DFT results

With r2SCAN, we obtain for a neutral Nb antisite on the Hf site (site 2 of 3) in monoclinic Hf3Ta4NbC8 (hafnium tantalum niobium carbide) (Cm, #8) (48-atom cell) a density of states within about 0.4 eV of the Fermi level of 0.271 states/eV per atom.